DFT results

PdSi in Pnma, free-standing 0.97 nm diameter [100] nanowire, 28 atoms per repeat, as Pd14Si14, 300 K, current along the wire
functional: PBEsol + non-self-consistent spin-orbit coupling on rescaled r2SCAN geometries
remark: not checked against measurements; partly reconstructed from the ideal cut
conductance in the ballistic limit: 3.09 G₀
ballistic conductance per unit area: 0.327 ×10¹⁵ S/m²
ratio of ballistic conductance per cross-sectional area to that of the bulk: 0.544
bulk-normalized conductivity (CRTA, same τ as bulk): 0.385